According to DFT (r2SCAN), an isolated sheet of IPW (+1.5% in-plane biaxial strain) has a minimum optical phonon frequency ω_min at the Γ point (imaginary modes negative) of 75.02 cm⁻¹.
According to PET-OMat-S (machine-learned potential), InGaAlSb3 (Imm2) has a minimum optical phonon frequency ω_min at the Γ point (imaginary modes negative) of 43.32 cm⁻¹.
According to DFT-PBEsol, orthorhombic tridymite (O2Si) (C222_1, No. 20) has a minimum optical phonon frequency ω_min at the Γ point (imaginary modes negative) of 41.14 cm⁻¹.
At the PET-MAD-S 1.6 (machine-learned potential) level, C5Si4Sn (P3m1, No. 156) shows a minimum optical phonon frequency ω_min at the Γ point (imaginary modes negative) of 104.0 cm⁻¹.
At the PET-OMAD-S (machine-learned potential) level, BaTaTe3 (P6_3/mmc, No. 194) shows a minimum optical phonon frequency ω_min at the Γ point (imaginary modes negative) of -26.90 cm⁻¹.
At the MACE-MPA-0 (machine-learned potential) level, HfZr2VO8 (Amm2) shows a minimum optical phonon frequency ω_min at the Γ point (imaginary modes negative) of -204.8 cm⁻¹.
At the PBE+D3 level, Br2CsIPb (P4/mmm, No. 123) shows a minimum optical phonon frequency ω_min at the Γ point (imaginary modes negative) of 15.13 cm⁻¹.
According to PET-OMat-S (machine-learned potential), AsClFe2 (P-6m2, No. 187) has a minimum optical phonon frequency ω_min at the Γ point (imaginary modes negative) of -83.35 cm⁻¹.
At the MACE-MPA-0 (machine-learned potential) level, Sb2TaW (P-6m2, No. 187) shows a minimum optical phonon frequency ω_min at the Γ point (imaginary modes negative) of 94.75 cm⁻¹.
At the DFT (r2SCAN) level, HNb (I4/mmm, No. 139) ((001) biaxial strain, ε = +1.5%) shows a minimum optical phonon frequency ω_min at the Γ point (imaginary modes negative) of -482.9 cm⁻¹.
According to PET-MAD-S 1.6 (machine-learned potential), CdPbTe2 (Pmn2_1, No. 31) has a minimum optical phonon frequency ω_min at the Γ point (imaginary modes negative) of 27.63 cm⁻¹.
According to DFT (r2SCAN), HfO4Ti (Pmc2_1, No. 26) ((100) biaxial strain, ε = +0.75%) has a minimum optical phonon frequency ω_min at the Γ point (imaginary modes negative) of 30.64 cm⁻¹, a ⟨ε∞⟩ of 3.429 and a zero-frequency electronic refractive index (directional average) of 1.852. In the lab, HfO4Ti (orthorhombic, Pbcn) shows a refractive index of 2.08 (film, at 550 nm, as deposited, XPS Hf:Ti 0.48:0.52).
According to PET-OMat-S (machine-learned potential), Ge2TiY2 (P4/mbm, No. 127) has a minimum optical phonon frequency ω_min at the Γ point (imaginary modes negative) of 76.33 cm⁻¹.
According to vdW-DF-cx, CdSe2Zn (R3m, No. 160) has a minimum optical phonon frequency ω_min at the Γ point (imaginary modes negative) of 43.52 cm⁻¹.
According to DFT-PBEsol, Pb3SSe2 (P-3m1) has a minimum optical phonon frequency ω_min at the Γ point (imaginary modes negative) of -89.92 cm⁻¹.
According to PBE+D3(BJ), Sb2Te3 (R-3m) (-2% biaxial strain in the (0001) plane) has a minimum optical phonon frequency ω_min at the Γ point (imaginary modes negative) of 51.70 cm⁻¹.
At the rev-vdW-DF2 level, NW (P-6m2, No. 187) (in the TaN lattice) shows a minimum optical phonon frequency ω_min at the Γ point (imaginary modes negative) of 403.4 cm⁻¹.
At the DFT-PBEsol level, YInO3 (R3c) shows a minimum optical phonon frequency ω_min at the Γ point (imaginary modes negative) of 136.7 cm⁻¹.
At the DFT-PBE level, Sn3SeTe2 (P-3m1) (-2.25% biaxial strain in the (0001) plane) shows a minimum optical phonon frequency ω_min at the Γ point (imaginary modes negative) of -52.08 cm⁻¹.
According to PET-MAD-S 1.6 (machine-learned potential), ClCuGaP (R3m, No. 160) has a minimum optical phonon frequency ω_min at the Γ point (imaginary modes negative) of 43.60 cm⁻¹.
According to DFT-PBE, rhombohedral Br3CsGe (R3m, No. 160) ((0001) biaxial strain, ε = +1%) has a minimum optical phonon frequency ω_min at the Γ point (imaginary modes negative) of 20.04 cm⁻¹.
According to MACE-MPA-0+D3(BJ) (machine-learned potential), KLaRu2O6 (Amm2) has a minimum optical phonon frequency ω_min at the Γ point (imaginary modes negative) of 94.39 cm⁻¹.
At the PET-MAD-S 1.6+D3(BJ) (machine-learned potential) level, MgO2Zn (P-4m2, No. 115) ((100) biaxial strain, ε = -1.2%) shows a minimum optical phonon frequency ω_min at the Γ point (imaginary modes negative) of 187.5 cm⁻¹.
At the DFT-PBEsol level, an isolated sheet of AsSbSe3 shows a minimum optical phonon frequency ω_min at the Γ point (imaginary modes negative) of 57.32 cm⁻¹.